Relaxed structures from a DFT study of Al(C2H5)Cp adsorbed on Al-terminated NiAl(100)

They can include metastable forms and reference structures, such as a clean host or a free molecule. Learned potentials proposed many of the starting structures, and made any amorphous part.

A slab (Al49C7H10Ni36), relaxed in rev-vdW-DF2 with the first 48 atoms held:
102
Lattice="10.3862 0 0 -3.9947 9.5872 0 0 0 27.5" pbc="T T F"
Al 1.997 0.4 6
Al 5.992 1.198 6
Al -0.399 1.997 6
Al 3.595 2.796 6
Al 7.59 3.595 6
Al 1.198 4.394 6
Al 5.193 5.193 6
Al -1.198 5.992 6
Al 2.796 6.791 6
Al 6.791 7.59 6
Al 0.399 8.389 6
Al 4.394 9.188 6
Ni 0 0 7.44
Ni 3.995 0.799 7.44
Ni 7.989 1.598 7.44
Ni 1.598 2.397 7.44
Ni 5.593 3.196 7.44
Ni -0.799 3.995 7.44
Ni 3.196 4.794 7.44
Ni 7.19 5.593 7.44
Ni 0.799 6.392 7.44
Ni 4.794 7.19 7.44
Ni -1.598 7.989 7.44
Ni 2.397 8.788 7.44
Al 1.997 0.4 8.881
Al 5.992 1.198 8.881
Al -0.399 1.997 8.881
Al 3.595 2.796 8.881
Al 7.59 3.595 8.881
Al 1.198 4.394 8.881
Al 5.193 5.193 8.881
Al -1.198 5.992 8.881
Al 2.796 6.791 8.881
Al 6.791 7.59 8.881
Al 0.399 8.389 8.881
Al 4.394 9.188 8.881
Ni 0 0 10.321
Ni 3.995 0.799 10.321
Ni 7.989 1.598 10.321
Ni 1.598 2.397 10.321
Ni 5.593 3.196 10.321
Ni -0.799 3.995 10.321
Ni 3.196 4.794 10.321
Ni 7.19 5.593 10.321
Ni 0.799 6.392 10.321
Ni 4.794 7.19 10.321
Ni -1.598 7.989 10.321
Ni 2.397 8.788 10.321
Al 1.985 0.385 11.748
Al 3.603 2.813 11.748
Al 5.992 1.198 11.777
Al -0.41 1.984 11.753
Al 7.593 3.584 11.793
Al 1.206 4.409 11.753
Al 5.199 5.185 11.76
Al -1.187 5.993 11.794
Al 2.785 6.801 11.772
Al 6.801 7.588 11.761
Al 0.4 8.389 11.777
Al 4.38 9.194 11.772
Ni 4.797 7.188 13.124
Ni 3.952 0.827 13.179
Ni 1.598 2.396 13.163
Ni -0.777 3.98 13.178
Ni 3.217 4.839 13.22
Ni 7.179 5.6 13.201
Ni 6.358 9.55 13.22
Ni 7.979 1.568 13.283
Ni 5.609 3.215 13.254
Ni 0.822 6.413 13.283
Ni -1.609 7.966 13.255
Ni 2.421 8.772 13.288
Al 1.971 0.416 14.559
Al 5.944 1.205 14.599
Al -0.378 1.994 14.565
Al 3.569 2.814 14.56
Al 1.21 4.376 14.565
Al 0.375 8.43 14.599
Al 7.632 3.584 14.715
Al 5.209 5.179 14.68
Al -1.171 5.957 14.717
Al 2.815 6.783 14.746
Al 6.81 7.58 14.681
Al 4.408 9.173 14.746
C 3.827 6.896 16.521
C 4.694 8.196 16.521
C 4.851 5.722 16.6
C 6.171 7.702 16.6
Al 7.796 5.185 16.962
H 4.443 4.853 17.144
H 6.817 8.413 17.144
C 6.127 6.301 17.235
H 3.139 6.892 17.385
H 4.433 8.832 17.385
H -0.582 2.733 17.64
H 0.424 4.192 17.629
C -0.322 3.635 18.223
H 5.984 6.397 18.338
C -1.558 4.487 18.515
H 0.187 3.291 19.139
H 8.11 3.919 19.135
H -1.278 5.368 19.124

A slab (Al49C7H10Ni36), relaxed in rev-vdW-DF2 with the first 48 atoms held:
102
Lattice="10.3862 0 0 -3.9947 9.5872 0 0 0 27.5" pbc="T T F"
Al 1.997 0.4 6
Al 5.992 1.198 6
Al -0.399 1.997 6
Al 3.595 2.796 6
Al 7.59 3.595 6
Al 1.198 4.394 6
Al 5.193 5.193 6
Al -1.198 5.992 6
Al 2.796 6.791 6
Al 6.791 7.59 6
Al 0.399 8.389 6
Al 4.394 9.188 6
Ni 0 0 7.44
Ni 3.995 0.799 7.44
Ni 7.989 1.598 7.44
Ni 1.598 2.397 7.44
Ni 5.593 3.196 7.44
Ni -0.799 3.995 7.44
Ni 3.196 4.794 7.44
Ni 7.19 5.593 7.44
Ni 0.799 6.392 7.44
Ni 4.794 7.19 7.44
Ni -1.598 7.989 7.44
Ni 2.397 8.788 7.44
Al 1.997 0.4 8.881
Al 5.992 1.198 8.881
Al -0.399 1.997 8.881
Al 3.595 2.796 8.881
Al 7.59 3.595 8.881
Al 1.198 4.394 8.881
Al 5.193 5.193 8.881
Al -1.198 5.992 8.881
Al 2.796 6.791 8.881
Al 6.791 7.59 8.881
Al 0.399 8.389 8.881
Al 4.394 9.188 8.881
Ni 0 0 10.321
Ni 3.995 0.799 10.321
Ni 7.989 1.598 10.321
Ni 1.598 2.397 10.321
Ni 5.593 3.196 10.321
Ni -0.799 3.995 10.321
Ni 3.196 4.794 10.321
Ni 7.19 5.593 10.321
Ni 0.799 6.392 10.321
Ni 4.794 7.19 10.321
Ni -1.598 7.989 10.321
Ni 2.397 8.788 10.321
Al 1.987 0.381 11.747
Al 3.605 2.812 11.746
Al 5.994 1.197 11.779
Al -0.412 1.986 11.756
Al 7.593 3.585 11.792
Al 1.207 4.41 11.756
Al 5.197 5.186 11.761
Al -1.187 5.994 11.795
Al 2.784 6.8 11.775
Al 6.8 7.591 11.761
Al 0.401 8.387 11.78
Al 4.38 9.194 11.774
Ni 1.603 2.392 13.142
Ni 4.797 7.188 13.125
Ni 3.954 0.826 13.186
Ni 5.602 3.215 13.247
Ni -0.776 3.985 13.177
Ni 3.214 4.837 13.225
Ni 7.178 5.608 13.198
Ni 6.357 9.558 13.222
Ni 7.987 1.568 13.287
Ni 0.821 6.402 13.292
Ni -1.609 7.962 13.26
Ni 2.421 8.771 13.29
Al 1.969 0.418 14.557
Al 5.949 1.21 14.599
Al -0.367 2.003 14.579
Al 3.566 2.814 14.559
Al 1.209 4.36 14.581
Al 0.377 8.427 14.599
Al 7.629 3.587 14.688
Al 5.211 5.178 14.682
Al -1.173 5.955 14.734
Al 2.816 6.782 14.75
Al 6.807 7.586 14.679
Al 4.408 9.176 14.749
C 3.833 6.896 16.522
C 4.696 8.198 16.522
C 4.86 5.723 16.602
C 6.175 7.707 16.601
Al 7.798 5.181 16.962
H 4.454 4.854 17.15
H 6.82 8.42 17.142
C 6.136 6.307 17.236
H 3.146 6.891 17.387
H 4.435 8.834 17.386
H 7.824 2.219 18.06
H -0.685 3.931 18.167
H 5.994 6.401 18.339
C -1.714 4.205 18.459
C 7.89 2.949 18.884
H 6.857 3.191 19.181
H -1.619 4.899 19.314
H 8.361 2.435 19.738

A slab (Al49C7H10Ni36), relaxed in rev-vdW-DF2 with the first 48 atoms held:
102
Lattice="10.3862 0 0 -3.9947 9.5872 0 0 0 27.5" pbc="T T F"
Al 1.997 0.4 6
Al 5.992 1.198 6
Al -0.399 1.997 6
Al 3.595 2.796 6
Al 7.59 3.595 6
Al 1.198 4.394 6
Al 5.193 5.193 6
Al -1.198 5.992 6
Al 2.796 6.791 6
Al 6.791 7.59 6
Al 0.399 8.389 6
Al 4.394 9.188 6
Ni 0 0 7.44
Ni 3.995 0.799 7.44
Ni 7.989 1.598 7.44
Ni 1.598 2.397 7.44
Ni 5.593 3.196 7.44
Ni -0.799 3.995 7.44
Ni 3.196 4.794 7.44
Ni 7.19 5.593 7.44
Ni 0.799 6.392 7.44
Ni 4.794 7.19 7.44
Ni -1.598 7.989 7.44
Ni 2.397 8.788 7.44
Al 1.997 0.4 8.881
Al 5.992 1.198 8.881
Al -0.399 1.997 8.881
Al 3.595 2.796 8.881
Al 7.59 3.595 8.881
Al 1.198 4.394 8.881
Al 5.193 5.193 8.881
Al -1.198 5.992 8.881
Al 2.796 6.791 8.881
Al 6.791 7.59 8.881
Al 0.399 8.389 8.881
Al 4.394 9.188 8.881
Ni 0 0 10.321
Ni 3.995 0.799 10.321
Ni 7.989 1.598 10.321
Ni 1.598 2.397 10.321
Ni 5.593 3.196 10.321
Ni -0.799 3.995 10.321
Ni 3.196 4.794 10.321
Ni 7.19 5.593 10.321
Ni 0.799 6.392 10.321
Ni 4.794 7.19 10.321
Ni -1.598 7.989 10.321
Ni 2.397 8.788 10.321
Al 1.988 0.384 11.746
Al 3.606 2.814 11.747
Al 6.004 1.21 11.756
Al -0.401 1.998 11.779
Al 7.604 3.589 11.773
Al 1.198 4.396 11.78
Al 5.184 5.192 11.761
Al -1.186 5.983 11.775
Al 2.785 6.789 11.795
Al 6.787 7.597 11.761
Al 0.391 8.373 11.756
Al 4.391 9.198 11.792
Ni 3.99 0.804 13.142
Ni 7.187 5.594 13.125
Ni 1.639 2.37 13.186
Ni 5.628 3.225 13.222
Ni 4.806 7.175 13.199
Ni -1.616 7.946 13.225
Ni 2.374 8.798 13.177
Ni 6.382 9.568 13.248
Ni 7.992 1.627 13.287
Ni -0.823 4.011 13.289
Ni 3.207 4.821 13.26
Ni 0.777 6.381 13.292
Al 2.027 0.382 14.56
Al 5.96 1.192 14.579
Al -0.356 1.986 14.599
Al 3.624 2.777 14.557
Al 1.221 4.356 14.599
Al 0.389 8.423 14.581
Al 7.576 3.606 14.748
Al 5.178 5.196 14.679
Al -1.218 6.001 14.75
Al 2.771 6.828 14.735
Al 6.773 7.605 14.682
Al 4.355 9.196 14.688
C 7.289 4.584 16.521
C -2.234 5.887 16.522
C 5.811 5.074 16.601
C 7.124 7.059 16.603
Al 4.187 7.6 16.962
H 5.165 4.361 17.141
C 5.849 6.473 17.236
H -2.857 7.928 17.151
H 7.551 3.948 17.386
H -1.547 5.892 17.387
H 8.155 0.974 18.062
H 2.287 8.847 18.179
H 5.99 6.38 18.339
C 3.317 8.573 18.464
C 8.097 0.241 18.884
H 9.133 0 19.173
H 3.229 7.878 19.318
H 7.633 0.753 19.744
